First-principles data

[r2SCAN+U] AsMnO6Pt (space group C2/c): electrons per atom (filled shells, Mn 3d) = 4.9, band centre from the Fermi level (filled shells, Mn 3d) = -3.98 eV, electrons per atom (filled shells, Pt 5d) = 7.6, band centre from the Fermi level (filled shells, Pt 5d) = -4.11 eV, electrons per atom (filled shells, As 4s) = 0.7, band centre from the Fermi level (filled shells, As 4s) = -10.14 eV
[r2SCAN+rVV10] H2LuNO5 (space group P2_1): electrons per atom (filled shells, Lu 5d) = 1.2, band centre from the valence band top (filled shells, Lu 5d) = -3.07 eV, electrons per atom (filled shells, Lu 4f) = 14, band centre from the valence band top (filled shells, Lu 4f) = -1.46 eV, electrons per atom (filled shells, N 2p) = 1.8, band centre from the valence band top (filled shells, N 2p) = -7.71 eV